First-principles data

ZnCa₂O₃ [P3̄m1] by DD-RSH-CAM → calculated minimum direct band gap 6.280 eV
Ga2AlP2Sb [I-4m2] by HSE06 → calculated minimum direct band gap 1.267 eV